trigonal CsScPuBr6 (P312) / r2SCAN+U / volume: 42.0 A^3/atom
tetragonal YRhIrGe2 (P4/nmm) / r²SCAN / resistivity × MFP, worst axis: 25.5 ×10⁻¹⁶ Ω m²
triclinic KLiSeO3·2H2O (P1) / r2SCAN shifted to the HSE06 gap / long-wavelength index of refraction: 1.57 / optical dielectric constant: 2.47 / 589 nm refractive index: 1.59 / Δn(λ → ∞): 0.071 / birefringence value (Δn) at λ = 589 nm: 0.077 / Abbe number (ν_d): 47
hexagonal SrCuGa (P-62m) / r²SCAN / nearest-neighbour Cu–Ga distance: 2.65 Å / nearest-neighbour Sr–Cu distance: 3.05 Å